Computed values

With PBEsol on HSE06 geometries, we obtain for the Mg–vacancy complex (Mg_Zr–Vac_O) in monoclinic ZrO₂ (charge -1, spin 1/2, on the O site with 3 Zr at a mean 2.09 Å, about C1 symmetry, nucleus: Zr with 7 O at 2.06 to 2.27 Å, 3.4 Å from the atom with the most spin) (remark: not checked against measurements) a quadrupole interaction constant eQV_zz/h for zirconium-91 of -25.3 MHz.